{"formula": "Sr2Ga", "sg": "C2/m", "case": "(201) surface", "xc": "r²SCAN+rVV10", "vacuum work function [eV]": 2.5}
{"formula": "Bi2Ca4O9", "sg": "#165", "xc": "r2SCAN", "ΔE_f [eV/atom]": -2.3}
{"formula": "L12 AlCu3", "sg": "#221", "xc": "r2SCAN", "compression modulus [GPa]": 152}
{"formula": "MoSi2-type Hf2Cu", "sg": "I4/mmm", "case": "(116) surface", "xc": "r2SCAN", "surface formation energy [J m-2]": 2.2}
{"formula": "CaP", "sg": "#189", "xc": "PBEsol, with the gap widened to HSE06's", "electronic dielectric constant with a scissor shift to the HSE06 band gap": 7.1, "static permittivity ε_s (HSE06-corrected band gap)": 12.3}
{"formula": "GeK2O15Si6", "sg": "#2", "xc": "DD-RSH-CAM with spin-orbit coupling", "calculated minimum direct energy gap less the fundamental gap with the dielectric-dependent range-separated hybrid DD-RSH-CAM [eV]": 0.32}
{"formula": "wakefieldite (O4VY)", "xc": "r²SCAN+rVV10", "shear elastic modulus [GPa]": 53, "Young modulus [GPa]": 142, "expt.": "Young's modulus 133 GPa"}
{"formula": "CdHgS2", "sg": "#156", "case": "temperature: 300, grain: 20", "xc": "PBEsol", "lattice thermal conductivity κ_l parallel to c at T = 300 K from Boltzmann transport calculations with the PBEsol functional [W/mK]": 2.04}
{"formula": "(110) Bi2In5Te surface", "sg": "#140", "xc": "r²SCAN+rVV10", "surface formation energy [J m-2]": 0.4}
{"formula": "CaSiSr", "sg": "#62", "xc": "r2SCAN", "e-ph coupling parameter for 0.05 excess electrons per atom using the r²SCAN functional": 0.19, "logarithmic average phonon frequency ω_log at a doping of 0.05 electrons per atom in r2SCAN [meV]": 14.0, "superconducting critical temperature T_c at an electron doping of 0.05 per atom (anisotropic theory, r2SCAN) [K]": 0.0, "T_c at 0.05 e/atom electron doping (r2SCAN) [K]": 0.0}
{"formula": "MoSeTe", "sg": "#164", "xc": "r²SCAN+rVV10", "volume per atom [Å³ per atom]": 23}
{"formula": "CsS3ScZn", "sg": "#63", "xc": "r²SCAN+rVV10", "shear elastic modulus [GPa]": 26, "Young modulus [GPa]": 63}